glassy InGaZnO4, O atom (bonded to 2 In, 1 Ga and 1 Zn; 3.32 Å from the defect) at an O vacancy (charge 0; the missing O was bonded to 2 Ga and 1 Zn; nearest metals Ga at 1.3 Å, Zn at 1.9 Å, Ga at 2.5 Å, Ga at 3.1 Å and Zn at 3.4 Å)
functional: r2SCAN
remark: not checked against measurements; a learned potential made the glass; with the core hole its sign may differ
initial-state O 1s core-level binding energy shift relative to the O average in the defect-free film: -0.15 eV
initial-state O 1s core-level binding energy shift relative to the same atom in the defect-free structure: -0.17 eV